RPA@r2SCAN gives Mn₅Fe [Amm2] an E_f of 0.04 eV atom⁻¹. MACE-MPA-0 (machine-learned potential) gives Nb₃Ru₂Mo₃ [Immm] an E_f of -0.06 eV atom⁻¹.